{"compound": "amorphous InGaZnO4", "system": "In atom (with a share of the trapped electrons; neighbours O at 2.11, 2.17 and 2.25 Å; nearest metal Zn at 2.56 Å; 3.93 Å from the defect) at interstitial H (charge -1; as a hydroxyl; nearest metals Ga at 2.3 Å, In at 2.4 Å, Ga at 2.4 Å, Ga at 2.6 Å and In at 3.0 Å)", "method": "HSE06 on r2SCAN geometries", "remark": "such values missed their lab check, which had only other elements; a learned potential made the glass; metals trap two of the electrons, and in HSE06 such forms are almost never as stable as charge +1; includes a lasting rearrangement of the glass", "quadrupole coupling C_Q of ¹¹⁵In [MHz]": -430, "field-gradient asymmetry η": 0.40}
{"compound": "amorphous In-Ga-Zn oxide (In:Ga:Zn = 3:1:2)", "system": "In atom (neighbours O at 2.10, 2.12, 2.17 and 2.33 Å; H at 1.85 Å; nearest metal In at 3.04 Å; 1.85 Å from the defect) at an O vacancy holding one H (charge +1; as H on metal; the missing O was bonded to 1 In and 3 Zn; nearest metals Zn at 2.0 Å, In at 2.1 Å, Zn at 2.4 Å, Zn at 2.5 Å and Zn at 3.4 Å)", "method": "r2SCAN", "remark": "such values missed their lab check, which had only other elements; a learned potential made the glass", "quadrupole coupling C_Q of ¹¹⁵In [MHz]": 189, "field-gradient asymmetry η": 0.45}
{"compound": "amorphous mixed oxide of indium, gallium and zinc in the atomic proportions 10:1:1", "system": "In atom (bonded to 6 O; 3.32 Å from the defect) at interstitial H (charge -1; as a hydroxyl; nearest metals Zn at 2.5 Å, In at 2.6 Å, In at 2.6 Å, In at 3.0 Å and In at 3.3 Å)", "method": "r2SCAN", "remark": "such values missed their lab check, which had only other elements; a learned potential made the glass; it may ionize in a larger cell; metals trap two of the electrons, and in HSE06 such forms are almost never as stable as charge +1; the sign means little, as η is near 1", "quadrupole coupling C_Q of ¹¹⁵In [MHz]": 196, "field-gradient asymmetry η": 0.91}
{"compound": "a-InZnO (In:Zn = 2:1)", "system": "In atom (bonded to 6 O at 2.09 to 2.39 Å), pristine, quenched model 1", "method": "r2SCAN with semicore states", "remark": "such values missed their lab check, which had only other elements; a learned potential made the glass", "quadrupole coupling C_Q of ¹¹⁵In [MHz]": 287}
{"compound": "amorphous In-Ga-Zn oxide (In:Ga:Zn = 4:2:3)", "system": "In atom (bonded to 5 O; 3.55 Å from the defect) at an O vacancy (charge 0; the missing O was bonded to 1 In, 1 Ga and 1 Zn; nearest metals Ga at 1.5 Å, In at 1.7 Å, Zn at 2.3 Å, In at 3.2 Å and Zn at 3.4 Å)", "method": "LAK on r2SCAN geometries", "remark": "such values missed their lab check, which had only other elements; a learned potential made the glass", "quadrupole coupling C_Q of ¹¹⁵In [MHz]": 187}
{"compound": "amorphous mixed oxide of indium, gallium and zinc in the atomic proportions 5:1:3", "system": "In atom (with a share of the trapped electrons; neighbours O at 2.15, 2.18, 2.18 and 2.23 Å; nearest metal Ga at 2.99 Å; 2.12 Å from the defect) at an O vacancy (charge 0; the missing O was bonded to 2 In, 1 Ga and 1 Zn; nearest metals Ga at 1.8 Å, In at 2.1 Å, In at 2.1 Å, Zn at 2.5 Å and Ga at 3.5 Å)", "method": "LAK on r2SCAN geometries", "remark": "such values missed their lab check, which had only other elements; a learned potential made the glass", "quadrupole coupling C_Q of ¹¹⁵In [MHz]": 234, "field-gradient asymmetry η": 0.39}
{"compound": "amorphous mixed oxide of indium, gallium and zinc in the atomic proportions 5:1:6", "system": "In atom (bonded to 5 O; to 6 O without the defect; 2.56 Å from the defect) at an O vacancy holding two H (charge +2; as one H on metal and a hydroxyl; the missing O was bonded to 1 In, 1 Ga and 1 Zn; nearest metals Zn at 1.7 Å, Ga at 2.0 Å, In at 2.8 Å, Zn at 3.3 Å and Zn at 3.3 Å)", "method": "LAK on r2SCAN geometries", "remark": "such values missed their lab check, which had only other elements; a learned potential made the glass", "quadrupole coupling C_Q of ¹¹⁵In [MHz]": -93}
{"compound": "amorphous mixed oxide of indium, gallium and zinc in the atomic proportions 4:1:1", "system": "In atom (neighbours O at 2.03, 2.04, 2.22 and 2.60 Å; H at 1.80 Å; nearest metal In at 3.32 Å; 1.8 Å from the defect) at an O vacancy holding one H (charge +1; as H on metal; the missing O was bonded to 4 In; nearest metals In at 2.0 Å, In at 2.1 Å, In at 2.2 Å, In at 2.8 Å and In at 3.7 Å)", "method": "r2SCAN", "remark": "such values missed their lab check, which had only other elements; a learned potential made the glass", "quadrupole coupling C_Q of ¹¹⁵In [MHz]": 293, "field-gradient asymmetry η": 0.50}
{"compound": "amorphous mixed oxide of indium, gallium and zinc in the atomic proportions 2:1:1", "system": "In atom (bonded to 4 O; to 5 O without the defect; 2.67 Å from the defect) at an O vacancy holding one H (charge -1; as H on metal; the missing O was bonded to 4 In; nearest metals In at 1.9 Å, In at 2.4 Å, In at 2.7 Å, In at 2.9 Å and In at 3.5 Å)", "method": "r2SCAN", "remark": "such values missed their lab check, which had only other elements; a learned potential made the glass; it may ionize in a larger cell; metals trap two of the electrons, and in HSE06 such forms are almost never as stable as charge +1", "quadrupole coupling C_Q of ¹¹⁵In [MHz]": -255, "field-gradient asymmetry η": 0.33}
{"compound": "amorphous In2O3", "system": "In atom (bonded to 5 O; 3.90 Å from the defect) at interstitial H (charge -1; as H on metal; nearest metals In at 1.9 Å, In at 2.0 Å, In at 2.9 Å, In at 3.1 Å and In at 3.1 Å)", "method": "HSE06 on r2SCAN geometries", "remark": "such values missed their lab check, which had only other elements; a learned potential made the glass; usually not the lowest form at this charge; the sign means little, as η is near 1", "quadrupole coupling C_Q of ¹¹⁵In [MHz]": -129}
{"compound": "amorphous mixed oxide of indium, gallium and zinc in the atomic proportions 2:2:1", "system": "In atom (bonded to 6 O; 2.45 Å from the defect) at interstitial H (charge -1; as a hydroxyl; nearest metals Ga at 2.4 Å, In at 2.4 Å, Zn at 2.5 Å, Zn at 2.7 Å and In at 3.1 Å)", "method": "HSE06 on r2SCAN geometries", "remark": "such values missed their lab check, which had only other elements; a learned potential made the glass; metals trap two of the electrons, and in HSE06 such forms are almost never as stable as charge +1; includes a lasting rearrangement of the glass", "quadrupole coupling C_Q of ¹¹⁵In [MHz]": 209}
{"compound": "a-InZnO (In:Zn = 1:1)", "system": "In atom (neighbours O at 2.05, 2.07, 2.09 and 2.10 Å; nearest metal Zn at 3.12 Å; 2.29 Å from the defect) at an O vacancy (charge +2; the missing O was bonded to 2 In and 2 Zn; nearest metals Zn at 2.1 Å, In at 2.3 Å, In at 2.5 Å, Zn at 3.0 Å and Zn at 3.1 Å)", "method": "LAK on r2SCAN geometries", "remark": "such values missed their lab check, which had only other elements; a learned potential made the glass", "quadrupole coupling C_Q of ¹¹⁵In [MHz]": 236, "field-gradient asymmetry η": 0.60}
{"compound": "amorphous mixed oxide of indium, gallium and zinc in the atomic proportions 2:1:2", "system": "In atom (bonded to 5 O; to 6 O without the defect; 1.98 Å from the defect) at an O vacancy (charge 0; the missing O was bonded to 1 In, 1 Ga and 1 Zn; nearest metals Ga at 1.6 Å, Zn at 1.6 Å, In at 2.0 Å, In at 3.5 Å and Ga at 3.6 Å)", "method": "HSE06 on r2SCAN geometries", "remark": "such values missed their lab check, which had only other elements; a learned potential made the glass; the sign means little, as η is near 1", "quadrupole coupling C_Q of ¹¹⁵In [MHz]": -183}
{"compound": "amorphous mixed oxide of indium, gallium and zinc in the atomic proportions 3:2:1", "system": "In atom (bonded to 6 O at 2.13 to 2.29 Å), pristine, quenched model 2", "method": "LAK on r2SCAN geometries", "remark": "such values missed their lab check, which had only other elements; a learned potential made the glass", "quadrupole coupling C_Q of ¹¹⁵In [MHz]": 139}
{"compound": "amorphous mixed oxide of indium, gallium and zinc in the atomic proportions 1:3:2", "system": "In atom (with a share of the trapped electrons; neighbours O at 2.08, 2.16, 2.24 and 2.35 Å; nearest metal Ga at 2.70 Å; 2.13 Å from the defect) at an O vacancy holding one H (charge -1; as H on metal; the missing O was bonded to 3 Ga; nearest metals Ga at 1.4 Å, In at 2.1 Å, Zn at 2.4 Å, Ga at 3.3 Å and Ga at 3.4 Å)", "method": "HSE06 on r2SCAN geometries", "remark": "such values missed their lab check, which had only other elements; a learned potential made the glass; metals trap two of the electrons, and in HSE06 such forms are almost never as stable as charge +1", "quadrupole coupling C_Q of ¹¹⁵In [MHz]": -277, "field-gradient asymmetry η": 0.32}
{"compound": "amorphous mixed oxide of indium, gallium and zinc in the atomic proportions 2:1:3", "system": "In atom (bonded to 5 O; 3.60 Å from the defect) at an O vacancy holding one H (charge +1; as H on metal; the missing O was bonded to 1 In, 2 Ga and 1 Zn; nearest metals Ga at 1.8 Å, Zn at 2.0 Å, Ga at 2.3 Å, In at 2.6 Å and In at 3.3 Å)", "method": "r2SCAN", "remark": "such values missed their lab check, which had only other elements; a learned potential made the glass", "quadrupole coupling C_Q of ¹¹⁵In [MHz]": 240, "field-gradient asymmetry η": 0.69}
{"compound": "a-InGaO (In:Ga = 2:1)", "system": "In atom (bonded to 5 O; 3.12 Å from the defect) at an O vacancy holding one H (charge +1; as H on metal; the missing O was bonded to 2 In and 1 Ga; nearest metals In at 2.0 Å, In at 2.1 Å, Ga at 2.8 Å, In at 3.1 Å and Ga at 3.2 Å)", "method": "HSE06 on r2SCAN geometries", "remark": "such values missed their lab check, which had only other elements; a learned potential made the glass; includes a lasting rearrangement of the glass", "quadrupole coupling C_Q of ¹¹⁵In [MHz]": 151}